Task: estimate the r2SCAN+rVV10 result for Mg2CdSe3 (space group Cc).
Answer: bulk modulus 52 GPa